Computed values

Compound; Case; Theory; Remark; Isotropic hyperfine interaction constant of the ¹⁷O nucleus [MHz]; ¹⁷O hyperfine tensor eigenvalue closest to zero [MHz]; ¹⁷O hyperfine principal value (intermediate in magnitude) [MHz]; Principal ¹⁷O hyperfine coupling constant of largest magnitude [MHz]
reduced-density amorphous InGaZnO4 (ρ = 5.24 g cm⁻³); "O atom (neighbours In at 2.09 Å (which has 6 O), In at 2.11 Å (3 O), In at 2.12 Å (5 O); 3.29 Å from the defect) at an O vacancy holding one H (charge 0; as H on metal; the missing O was bonded to 1 In and 2 Zn; nearest metals Zn at 1.6 Å, Zn at 2.0 Å, In at 2.1 Å, Zn at 3.8 Å and In at 4.0 Å)"; DFT-r2SCAN; "not checked against measurements; a learned potential made the glass; it may ionize in a larger cell; this form is never the stable one in HSE06"; -89.0; -79.0; -80.0; -109
amorphous Ga-Zn oxide (Ga:Zn = 5:1); "O atom (neighbours Ga at 1.83 Å (which has 4 O), Ga at 1.85 Å (3 O), Ga at 1.90 Å (5 O); 3.36 Å from the defect) at an O vacancy holding one H (charge 0; as H on metal; the missing O was bonded to 3 Ga; nearest metals Ga at 1.6 Å, Ga at 1.7 Å, Ga at 2.3 Å, Ga at 3.3 Å and Ga at 3.4 Å)"; LAK on r2SCAN geometries; "not checked against measurements; a learned potential made the glass; this form is never the stable one in HSE06"; -66.0; -55.0; -55.2; -87.8